Calculated properties

SnGeO₃ (space group P2₁/c), nanosheet, 1 layer thick by r2SCAN+rVV10 => theoretical E_gap 2.79 eV
SrLa2 (space group P-3m1), (10-11) surface, 12.4 Å film by hybrid DFT (HSE06) => theoretical E_gap 0.00 eV
Sc₂TiZnN (scandium titanium zinc nitride) (space group P4/mmm) by hybrid DFT (HSE06) => theoretical E_gap 0.00 eV
AgCu intermetallic (space group R-3m) by WC => theoretical E_gap 0.00 eV
HfTi₂V₂N₅ (hafnium titanium vanadium nitride) (space group I4/mmm), (110) slab, film 4.2 angstroms in thickness by hybrid DFT (HSE06) => theoretical E_gap 0.00 eV
Tl3AsSe3 (space group R3m), (11-20) surface, 4.9 Å film by HSE06@PBE => theoretical E_gap 2.40 eV [experiment: bulk Tl3AsSe3 (R3m): band gap 1.3 eV]
BaAuNiSn₂ intermetallic (space group P4/nmm) by DFT (PBEsol) => theoretical E_gap 0.00 eV
Hf2TiO6 (space group P42/mnm), (001) surface, 14.0 Å film by HISS => theoretical E_gap 4.66 eV